Computed values

Crystal  Space group  Theory  ΔH_f [eV per atom]
ordered Ba1.5Ca0.5SiO4  P-3m1  r2SCAN  -3.29
Cu3VTe2S2  Cmm2  r2SCAN  -0.51
La2ZnO4  Pnma  r2SCAN  -3.06
MnAl2Se2S2  C2  r2SCAN  -1.12
PdAuF6  P21/c  r²SCAN+rVV10  -1.27
ordered MgTe0.5S0.5  P3m1  r²SCAN+rVV10  -1.27
GaGeO3  P-31m  r2SCAN  -1.82
MnSbO4  Cmmm  r²SCAN+U  -1.83
Nb4N5  I4/m  r2SCAN  -1.23
Sr2DyRuO6  P21/c  r2SCAN  -2.74
Sr2IrNbO6  C2/m  r2SCAN  -2.62
CuMgCr4Se8  F-43m  r2SCAN  -0.85